formula, symmetry, functional, remark, ΔHf [eV atom⁻¹]
Ag5Al2, "I4/mmm, No. 139", r2SCAN, -, 0.0
H3PS4, "Cm, No. 8", r2SCAN+D3(BJ), -, -0.2
CaOF, "C2/m, No. 12", r2SCAN, -, -3.2
AlGa2N2P, "Imm2, No. 44", PBEsol, -, -0.5
AgNi8In3, "R3m, No. 160", PBEsol, -, 0.0
Hf5Mo2, "I4/mmm, No. 139", OFR2, doubtful: it includes the strain energy of another functional's geometry, 0.0
Nb3VCr2Co2, "Cmmm, No. 65", r2SCAN+rVV10, -, 0.1
Ag4Cl2IBr, Aem2, PBEsol, -, -0.4
FeRh4AuGa2, "P4/mmm, No. 123", PBEsol, -, -0.3
Ti2Ir2Co2ZnAl, "P-4m2, No. 115", SevenNet-0 (machine-learned potential), -, -0.7
2H-NbSe2, "P6_3/mmc, No. 194", rev-vdW-DF2, doubtful: a label or description may not fit the structure that was computed, -0.9
W4PdGaS8, "F-43m, No. 216", r2SCAN, -, -0.6